Q: What does r2SCAN+rVV10 give for TlNa3Cl6 (space group C2, #5)?
A: The first-neighbor distance r(Tl–Cl) is 2.59 angstrom and the first-neighbor distance r(Na–Cl) is 2.74 angstrom.

Q: What does r2SCAN give for Al2Ga4Ag2Mg3 (space group P-3m1, #164)?
A: The CIELAB lightness L* is 87, the CIELAB a* is -1, the b* is 0.00 and the CIELAB chroma C* is 1.